First-principles data

rhombohedral MoB3 (R-3m) was studied in HSEsol, where its density of states within about 0.2 eV of the Fermi energy equals 0.091 states/eV per atom.